Within r2SCAN molecular dynamics, one impact of a neutral 50 eV Ar atom on monolayer MoS2 (incident at 75° from the normal, on a line that passes 1.74 Å from S at the top and 1.81 Å from S at the top, slab at 0 K) (remark: the error in the total energy is over a tenth of the energy lost; one trajectory, not a mean) is found to have a final KE of the retained atoms (t = 188 fs) of 1.42 eV, a potential energy change at the end of the simulation (188 fs) of 2.13 eV and an energy transferred to the surrounding solid, modelled by damping, over the full 188 fs trajectory of 0.15 eV.

One impact of a neutral 50 eV Ar atom on bare TiN(100) (incident along the normal, aimed at a point 0.1 Å from the highest atom, which is N, on a line that passes 0.10 Å from N at the top and 0.10 Å from Ti 2.2 Å below the top, slab at 0 K) was studied in r2SCAN molecular dynamics (remark: one trajectory, not a mean), where its final KE of the retained atoms (t = 531 fs) equals 8.94 eV, its potential energy change at the end of the simulation (531 fs) equals 9.19 eV and its energy transferred to the surrounding solid, modelled by damping, over the full 531 fs trajectory equals 24.80 eV.

Within r2SCAN molecular dynamics, one impact of a neutral 25 eV Ar atom on Si(110), with one H on each top Si atom (incident along the normal, on a line that passes 1.30 Å from H 1.2 Å above the top and 1.31 Å from Si at the top, slab at 0 K) (remark: one trajectory, not a mean) is found to have a final KE of the retained atoms (t = 435 fs) of 6.92 eV, a potential energy change at the end of the simulation (435 fs) of 11.26 eV and an energy transferred to the surrounding solid, modelled by damping, over the full 435 fs trajectory of 4.92 eV.